First-principles data

Compound; Case; Method; Remark; Specific resistance added to the clean boundary's [fΩ m²]; Specific resistance [fΩ m²]; Mean electron reflection probability [%]; Landauer conductance per area [×10¹⁵ S/m²]
W at the Σ3 (112) symmetric tilt boundary with a [1-10] tilt axis in fcc iridium; on Ir sites, solute coverage 1.38 atoms/nm²; PBEsol with spin–orbit coupling + Landauer transport; "the same calculation in r2SCAN missed its lab check on pure metals' clean boundaries; the solute hardly binds there; the solute's site lies off the boundary plane; may not be converged"; 0.062; 0.664; 55.8; 0.8403
Ru substituting for Si at the Σ5 (310)[001] symmetric tilt grain boundary of fluorite CoSi₂; segregant areal density 1.12 nm^-2; LAK + Landauer transport; "the same calculation in r2SCAN missed its lab check on pure metals' clean boundaries; a lower structure may exist; may not be converged"; 0.39; 2.86; 69.2; 0.2419
Si at the Σ9 (114)[1-10] symmetric tilt grain boundary in bcc W; substituting for W, 4.69 solute atoms per nm²; r2SCAN + Landauer transport; "this method missed its lab check on pure metals' clean boundaries; may not be converged"; 0.95; 2.27; 66.4; 0.2923
H at the Σ19 (331)[1-10] symmetric tilt grain boundary in fcc Cu; interstitial, 0.9 solute atoms per nm²; r2SCAN + Landauer transport; "this method missed its lab check on pure metals' clean boundaries; may not be converged"; 0.015; 0.269; 23.8; 0.8819
Zn at the Σ5 (310)[001] symmetric tilt boundary in body-centred cubic Mo; on Mo sites, solute coverage 3.19 atoms/nm²; LAK + Landauer transport; "the same calculation in r2SCAN missed its lab check on pure metals' clean boundaries; may not be converged"; 0.274; 0.978; 53.6; 0.5487
Ta at the Σ9 (114)[1-10] symmetric tilt grain boundary in fcc Rh; substituting for Rh, 3.26 solute atoms per nm²; r2SCAN + Landauer transport; "this method missed its lab check on pure metals' clean boundaries; may not be converged"; 0.139; 0.549; 56.5; 1.030
Sn replacing Si at the (113) twin boundary of C54-type TiSi₂; 2.79 solute atoms per nm², with a the shortest axis and c the longest; LAK + Landauer transport; "the same calculation in r2SCAN missed its lab check on pure metals' clean boundaries; may not be converged"; 0.22; 1.88; 53.2; 0.2829
interstitial O at the Σ5 (310)[001] symmetric tilt grain boundary in θ-CuAl2; segregant areal density 2.2 nm^-2; LAK + Landauer transport; "the same calculation in r2SCAN missed its lab check on pure metals' clean boundaries; may include another fault beside the boundary; may not be converged"; 0.276; 0.799; 42.0; 0.5259
Ti on the Si site at the (011) twin boundary in MnP-type NiSi; segregant areal density 3.01 nm^-2; LAK + Landauer transport; "the same calculation in r2SCAN missed its lab check on pure metals' clean boundaries; the solute hardly binds there; the solute's site lies off the boundary plane; the solute changed the boundary's structure; may not be converged"; 0.77; 2.66; 59.8; 0.2250